Calculated properties

Crystal & Case & Method & Remark & Result \\
\hline
substitutional Cl at the Si site 2.6 Å below the Si/Ti-terminated Ti$_5$Si$_3$(0001) surface & - & rev-vdW-DF2 & - & Cl height above the topmost atoms of the clean surface -2.64 Å; displacement Δr of Cl from its nominal lattice site 0.15 Å; distance between Cl and the closest Ti atom 2.52 Å; atoms-in-molecules (AIM) charge of chlorine -1.10 e; largest atomic displacement in the host lattice 0.10 Å \\
gas-phase dissociative electron attachment e⁻ + Al(C5Me5)Me → AlMe + C5Me5⁻ & - & r2SCAN-D4//ωB97X-D3(BJ) & not checked against measurements & thermodynamic threshold energy at 0 K 0.87 eV \\
α-cristobalite SiO2(101) with 4.9 single silanols per nm² & reaction O-BCl2* + NH3 → O-BCl(NH2)* + HCl (co-reactant's ligand exchange; following O-H* + BCl3 → O-BCl2* + HCl; the grafted B is bonded to one O of the surface), 1.63 nm² cell & HSE06-D3(BJ)//r2SCAN+rVV10 & not checked against measurements & binding energy before reaction (negative if bound) -1.59 eV; energy of the separated products relative to the separated reactants, at the best site found -0.48 eV \\
V_O filled by one H in amorphous In-Ga-O, In:Ga = 1:2 & Fermi level at E$_c$, μ referenced to ½E[O$_2$] and ½E[H$_2$] & HSE06 hybrid DFT & a learned potential made the glass; not checked against measurements & SD of E$_{form}$ over sites (charge state +1) 0.36 eV \\
Ga$_2$O$_3$ in the amorphous phase & O atom (bonded to 3 Ga; 2.46 Å from the defect) at interstitial H (charge +1; as a hydroxyl; nearest metals Ga at 2.3 Å, Ga at 2.4 Å, Ga at 2.4 Å, Ga at 2.8 Å and Ga at 3.0 Å) & r2SCAN meta-GGA & not checked against measurements; a learned potential made the glass; without the cell's charged background, about 0.2 eV higher per unit of positive charge; with the core hole its sign may differ & initial-state O 1s binding energy relative to the average for oxygen in the defect-free film -0.46 eV; initial-state oxygen 1s core-electron binding energy minus that of the same atom without the defect 0.12 eV \\
the gas-phase dissociation TiCpF → TiCp + F & - & PBE0-D3(BJ)//ωB97X-D3(BJ) & not checked against measurements; a ground state's spin is unsure & bond cleavage energy at 0 K 6.60 eV \\
added W atom in a-MoN & relaxed from the largest voids, site-averaged & r2SCAN meta-GGA & this method missed its lab check; a learned potential made the glass; other atoms move most in some hops; some hops end in hardly any well; single hops understate the barrier to diffusion & single-hop diffusion barrier, easiest hop 1.23 eV; E$_{sol}$(TS) of the lowest-barrier hop, ref. bulk W 2.01 eV \\
low-density amorphous InGaZnO$_4$ (5.53 g/cm³) & Zn atom (bonded to 4 O; to 3 O without the defect; 3.53 Å from the defect) at an O vacancy holding one H (charge +1; as H on metal; the missing O was bonded to 2 In, 1 Ga and 1 Zn; nearest metals Ga at 1.8 Å, In at 2.2 Å, In at 2.6 Å, Zn at 3.6 Å and Zn at 3.7 Å) & r2SCAN meta-GGA & such values missed their lab check; a learned potential made the glass; includes a lasting rearrangement of the glass & ⁶⁷Zn NMR quadrupolar coupling parameter C_Q -32.7 MHz; electric-field-gradient (EFG) asymmetry η 0.56 \\
Mg in place of Al at the 180° domain wall on (21-30) in wurtzite AlN & an IDB* with a kink every 2½ cells, whose step moves those kinks, at +2% biaxial strain across the polar axis, charge -1, one defect per 82 Å² of wall & r2SCAN on r2SCAN+rVV10 geometries & not checked against measurements & barrier to domain-wall motion in the defect-free reference, same wall area 0.843 eV \\
B2 RuAl & Sn$_\text{Ru}$ defect & DFT (PBEsol) & not checked against measurements & diagonal component of the isotropic elastic dipole tensor, P$_{11}$ = P$_{22}$ = P$_{33}$ (positive for lattice expansion) 11.6 eV \\
AbA-CaC-stacked bilayer of Janus H-MoSTe (S-Mo-Te, bottom to top) on WSe$_2$ & registry given bottom first, anions in caps, strained to a shared lattice constant a & rev-vdW-DF2 & not checked against measurements; sensitive to the choice of valence shells & total energy minus that of the AbA BcB stacking sequence 10.42 meV per unit cell; vertical separation between the closest atomic planes of neighboring layers 3.066 Å \\
system of two uncharged Se atoms in free space & ΔE = E$_{pair}$ − ΣE_atom, lowest electronic state identified & scalar-relativistic LDA & not checked against measurements & interaction potential at an internuclear distance of 2 Å -4.534 eV \\